First-principles data

Formula & Case & Method & Remark & Result \\
\hline
OH-terminated α-cristobalite SiO$_2$(101) with 4.9 single Si-OH groups per nm² & band of the bend of OH bonded to Si (mixed with the Si-O stretch of OH bonded to Si; motion of the slab's own bonds; 6 modes per cell) at the reacting site after the step O-SiMe3* + WF6 → O-WF5* + SiMe3F (earlier: SiMe3(NMe2) binds at O-H and loses NMe2 as HNMe2), cell covering 1.6 square nanometres & rev-vdW-DF2 & such values missed their lab check in r2SCAN+rVV10; the product may have lower forms & harmonic wavenumber (intensity-weighted mean) 863 cm-1 \\
NH$_2$/NH-terminated amorphous Si$_3$N$_4$ (4.3 NH$_2$/nm², 4.3 NH/nm²) & band of the scissor of NH2 bonded to Si (mixed with the scissor of NH2 bonded to Hf and Si; 3 modes per cell) at the reacting site after the step N-H* + HfCl4 → N-HfCl3* + HCl, cell covering 1.2 square nanometres & r2SCAN+rVV10 & such values missed their lab check in r2SCAN+rVV10; one small patch, and a learned potential made the glass; the product may have lower forms & harmonic wavenumber (intensity-weighted mean) 1535 cm-1; harmonic wavenumber with D in place of H 1151 cm-1 \\
Si(001)-2×1 surface without adsorbates & band of the symmetric Sn-H stretch of SnH3 bonded to Ge (one mode per cell) at the reacting site after the step SnH4(g) → SnH3* + H* (at neighbouring atoms of two dimers in one row (bare Ge and bare Ge)), cell covering 2.4 square nanometres & r2SCAN+rVV10 & the product may have lower forms & harmonic wavenumber 1903 cm-1; anharmonic wavenumber (Morse estimate) 1838 cm-1; harmonic wavenumber with D in place of H 1349 cm-1 \\
m-hafnium oxide & Nb-for-Hf substitution adjacent to H at an interstitial site (Nb$_{Hf}$–H$_{i}$), charge -1, C1 symmetry, local vibrational mode: the highest of 3, mainly a stretch of Nb-H & r2SCAN & - & harmonic wavenumber 1770 cm-1; harmonic wavenumber (D in place of the defect's H) 1262 cm-1 \\